First-principles data

formula	space group	system	method	result
IrGaAl4	Fddd	substitutional Fe impurity at the Ir site, 1 of 4 replaced	optB86b-vdW	density of states N(E) averaged over approximately EF ± 0.4 eV 0.397 states/eV per atom
TaNb2Si2	P4/mbm	neutral vacant Si site, 30-site supercell	r2SCAN	density of states N(E) averaged over approximately EF ± 0.4 eV 0.441 states/eV per atom
MgLa2Zn4Si3	C222	substitutional Al impurity at the Si site (4-fold site), 1 of 9 replaced	PBEsol	density of states N(E) averaged over approximately EF ± 0.4 eV 0.306 states/eV per atom
LaAuAl	Imm2	neutral La-on-Au antisite defect, 24-site supercell	r²SCAN+SOC	density of states N(E) averaged over approximately EF ± 0.4 eV 0.648 states/eV per atom
Fe3Co4	R-3m	Mn substituting for Co (site 2 of 2), 1 in 16	HISS	density of states N(E) averaged over approximately EF ± 0.4 eV 0.179 states/eV per atom; spin polarization P close to the Fermi level 1.82 %; total spin moment ms of the cell 68.43 μ_B; largest atomic spin magnetic moment 3.916 μ_B
Nb6InS8	P3	neutral S-on-Nb antisite (site 1 of 2), 30-atom cell	r2SCAN	density of states N(E) averaged over approximately EF ± 0.4 eV 0.307 states/eV per atom
Hf3Zr3TaN8	R-3m	neutral vacant N site (5-fold site), 30-site supercell	HSE06	density of states N(E) averaged over approximately EF ± 0.4 eV 0.228 states/eV per atom
Mg2AuGa2	C2/m	substitutional Li impurity at the Au site, 1 of 6 replaced	HSEsol	density of states N(E) averaged over approximately EF ± 0.4 eV 0.257 states/eV per atom
Nb4Cu3	Cmmm	-	rVV10	density of states N(E) averaged over approximately EF ± 0.4 eV 0.903 states/eV per atom
BaPt4Pd8	C2/m	neutral vacant Pd site (10-fold site), 26-site supercell	PBEsol	density of states N(E) averaged over approximately EF ± 0.4 eV 1.215 states/eV per atom
Mg6ZnAl	P-6m2	-	SG4	density of states N(E) averaged over approximately EF ± 0.4 eV 0.381 states/eV per atom
Zr5Pt3	P63/mcm	substitutional Mo impurity at the Zr site (8-fold site), 1 of 20 replaced	MS-PBEl	density of states N(E) averaged over approximately EF ± 0.4 eV 0.920 states/eV per atom